Sb-doped In₂O₃ (Ia-3, 6.25% of In sites substituted, 1.9×10²¹ cm⁻³), periodic array of neutral dopants, site beside 6 O, at the undoped r2SCAN lattice, no spin-orbit coupling | HSE06 on r2SCAN geometries (remark: not checked against measurements; the conduction band edge is ill-defined) | shift of the lowest split CBM level upon doping: -1.021 eV | unfolded spectral weight of the lowest component of the split conduction band minimum: 68 % | dopant-induced shift of the second-lowest CBM sublevel: 1.332 eV | spectral weight of the first excited sublevel of the split conduction band minimum (CBM): 30 %
first transition state in the aqueous cleavage of the Si-C bond of Si(OH)3-CH2SiH3 (a cluster model of SiC or SiCO) by HF2⁻, 2 further explicit waters, etchant at 1 mol/L, associative path; at this point: Si-F forms | B3LYP-D4/C-PCM | Si–C_LG distance (LG: leaving group): 1.857 Å | imaginary frequency magnitude: 148 cm⁻¹ | forming Si–F bond distance: 2.263 Å | entering group–reaction centre–leaving group angle: 84 deg
Pt [Fm-3m], free-standing 1.25 nm diameter [100] nanowire, 32 atoms per repeat | r2SCAN on rescaled PBEsol geometries (remark: this method missed its lab check on elements' work functions) | work function: 5.35 eV
the gas-phase reaction AsMe2Ph → AsMe2 + Ph | a collision-limit estimate on ωB97M-V//PBE0-D3(BJ) (remark: not checked against measurements) | maximum possible log10 k∞ at 200 °C, k∞ in s⁻¹: -15.3 | maximum possible log10 k∞ at 300 °C, k∞ in s⁻¹: -9.3 | maximum possible log10 k∞ at 400 °C, k∞ in s⁻¹: -5.0
Cl-doped Rh(110) (one substitutional dopant, site 4.0 Å below the surface) | r2SCAN+rVV10 on rescaled rev-vdW-DF2 geometries (remark: the same calculation in rev-vdW-DF2 missed its lab check on pure metals) | substitution energy ΔE_sub (Cl source: HCl gas minus 0.5 H₂, Rh sink: solid Rh): 3.45 eV | energy of segregation from the corresponding site 5.2 Å deep to this site (negative if favorable): -0.01 eV
electron-induced heterolytic cleavage CF₂I → CF₂⁺ + I⁻ in the gas phase | r2SCAN-D4//ωB97X-D3(BJ) (remark: not checked against measurements) | thermochemical threshold at 0 K: 9.19 eV
hydroxylated m-HfO₂(001) slab with 7.6 bridge-bonded OH per nm² of surface, Hf atom (in C6H18HfN3; bonded to 3 N, and to 3 O of the surface) of the adsorbed product of the step O-H* + Hf(NMe2)4 → O-Hf(NMe2)3* + HNMe2, coverage 0.95 per nm² | PBEsol ΔSCF on r2SCAN+rVV10 geometries (remark: not checked against measurements; the product may have lower forms; less sure for a transition metal in a compound) | BE(Hf 4f7/2) − BE(Hf 4f7/2, Hf bonded to 4 N in gaseous Hf(NMe2)4): 0.31 eV
parallel bilayer of SnSe2 midway between AbC AbC and AbC BcA stacking, sites lettered from the bottom, anions in capitals | HSE06-D3(BJ) on r2SCAN+rVV10 geometries (remark: not checked against measurements; sensitive to the layer spacing, which this method didn't relax) | stacking energy relative to AbC AbC: 42.22 meV per unit cell
the first transition state in the aqueous cleavage of the Si-O bond of SiF3-OSi(OSiH3)3 (a cluster model of SiO2) by HF, 3 further explicit waters, etchant at 1 mol/L, associative path; at this point: Si-F forms and H transfer | B3LYP-D4/C-PCM | Si–O_LG distance (LG: leaving group): 1.588 Å | imaginary frequency magnitude: 134 cm⁻¹ | forming Si–F bond distance: 2.416 Å | entering group–reaction centre–leaving group angle: 81 deg
c-In₂O₃, sodium on the indium site (Na_In), on the 24d site with 6 O neighbours at a mean 2.19 Å | r2SCAN meta-GGA | closest sodium–oxygen distance, charge state 0: 2.21 Å | Na off-site displacement, q = 0: 0.22 Å | closest sodium–oxygen distance, charge state -1: 2.19 Å | Na off-site displacement, q = -1: 0.07 Å | closest sodium–oxygen distance, charge state -2: 2.22 Å | Na off-site displacement, q = -2: 0.02 Å
reaction Ru(cyclo[C(CHCH3)CHCHCHCH])* → Ru* + cyclo[C(CHCH3)CHCHCHCH]* on Ru/Si-terminated CsCl-type RuSi(110) | optB88-vdW//rev-vdW-DF2 (remark: this method puts whole depositions too far uphill) | reaction energy at infinite separation of the adsorbed species: 1.38 eV
GaSb [F-43m, cubic], Zr_Ga at the ISF on the (111) plane, charge +1 | PBEsol on r2SCAN geometries (remark: not checked against measurements) | dopant segregation energy at the site closest to the fault plane, taken from the side of the polar fault with the lower dopant energy, negative values meaning segregation is favored: -0.185 eV
the reaction BN(CH3)2* → N(CH3)2* + B* on Mo(321) | r2SCAN+rVV10//rev-vdW-DF2 (remark: not checked against measurements) | reaction energy at infinite separation of the adsorbed species: 0.02 eV
gas-phase dissociative ionization e⁻ + EtCHO → CH2CH2CHO⁺ (much stretched) + H + 2 e⁻, parent molecule: propanal | B2GP-PLYP-D3(BJ)//ωB97X-D3(BJ) (remark: this method's mean absolute error is over its lab check's limit; DFT may falsely share the charge between the ion's pieces) | thermochemical threshold at 0 K: 12.30 eV
Hf in place of Zr at the 180° domain wall on (010) in polar orthorhombic (Pca21) ZrO2, with the tetragonal pattern reversed and the polar layers in register, which is locally Pbca, charge 0, defect at (0, 0, 0) of the non-polar parent's cell, one defect per 54 Å² of wall | PBEsol on r2SCAN+rVV10 geometries (remark: not checked against measurements) | defect binding energy at the domain wall, where positive values favor binding: 0.004 eV | absolute energy difference between the two domains: 0.000 eV
an extra Rh atom in amorphous Pd80Si20, relaxed from the largest voids, mean over sites | PBEsol on r2SCAN geometries (remark: not checked against measurements; a learned potential made the glass) | solution energy with respect to elemental bulk Rh: 0.63 eV | E_sol at the saddle point of the easiest hop, referenced to bulk Rh: 1.60 eV
tetragonal TiBaO₃, chromium interstitial (Crᵢ) | DD-RSH-CAM (remark: the perfect host is probably unstable at 0 K; a lower state may be missing; less sure for a partly filled d or f shell; an unsure finite-size correction; this method missed its lab check) | charge-state transition level (3+/6+) referenced to the VBM: 0.56 eV | charge-state transition level (3+/6+) under the CBM: 3.79 eV
alpha-quartz SiO2 [P3221], N on O's site next to interstitial Cu, charge +1, spin 1/2, about C1 symmetry, nucleus: Cu with 1 N at 1.82 Å and 3 O at 1.93 to 2.31 Å, part of the defect and with the most spin | PBEsol on HSE06 geometries | spin density integrated over the atom's Voronoi cell: 0.488 electrons
a regular Hf-O bond near the interface of monoclinic HfO2(001) on amorphous SiO2, 0.3 Å into the monoclinic HfO2 from interface 1, total charge 0, reaction: Hf-O + H2 → Hf-H + H-O | HISS (remark: one path at one site in one model; not checked against measurements) | energy of the initial state with respect to the neutral site plus free H₂: 0.05 eV | transition-state energy relative to the isolated neutral site and gas-phase H₂: 1.83 eV | energy of the final state with respect to the neutral site plus free H₂: 1.16 eV
elementary step CHCHCHCHCH* + * → CHCHCH* + C₂H₂* on Cu(111) | RPBE//rev-vdW-DF2 | reaction barrier measured from the adsorbed reactant: 1.41 eV
near-interfacial V_O defect with one S atom added, a-Al₂O₃ on a-InGaZnO₄, 0.6 Å into the amorphous Al2O3 from interface 1 | HSE06 hybrid DFT (remark: one site in one model; shallow levels aren't counted; includes a wider rearrangement of the stack; its depth differs with its charge) | stable charge state at the a-InGaZnO₄ VBM: 4 e | equilibrium charge state at EF = EC in a-InGaZnO₄: 0.00 e
[Zn(C₇H₆N₂)(H₂O)₅]2+ cation in aqueous media, octahedral, singlet, ligand bound by 1 ring N, protonated at ring N; ligand, in any protonation state: benzimidazole | ωB97M-V/SMD//B3LYP-D4 with no outer waters | Zn partial atomic charge (IAO): 1.56 e | intrinsic atomic orbital charge on the benzimidazole ligand: 0.12 e | mean IAO fragment charge per aquo ligand: 0.06 e | IAO charge on the most positive H: 0.433 e
reduced-density amorphous InGaZnO₄ (ρ = 5.53 g cm⁻³), Ga atom (bonded to 5 O; 3.26 Å from the defect) at an O vacancy (charge +2; the missing O was bonded to 3 In and 1 Ga; nearest metals Ga at 2.1 Å, In at 2.3 Å, In at 2.6 Å, In at 2.6 Å and Ga at 3.3 Å) | r2SCAN meta-GGA (remark: not checked against measurements; a learned potential made the glass; includes a lasting rearrangement of the glass; without the cell's charged background, about 0.2 eV higher per unit of positive charge; with the core hole its sign may differ) | Ga 1s binding energy shift in the initial-state approximation, relative to the Ga mean in the pristine film: 0.35 eV | defect-induced initial-state shift in the Ga 1s binding energy of the same atom: 0.15 eV
free-standing (010) nanosheet of β-Ga₂O₃ (C2/m) containing 3 layers of cations, indexed on a 12.2 × 3.0 × 5.8 Å cell, bare | r2SCAN+rVV10 (remark: not checked against measurements; the film left that phase as it relaxed, and what it became depends on the search) | separation of cation layers 1 and 2 (layer 1 outermost, mean of the two faces): 1.540 Å